Simulation summary

ωB97X-D3(BJ) run on gas-phase protolysis MoCp2Cl2 + HI → MoCpCl2I + CpH finished: new H–C bond length in the second product = 1.11 Å, Mayer bond order of the new H-C bond in the second product = 0.92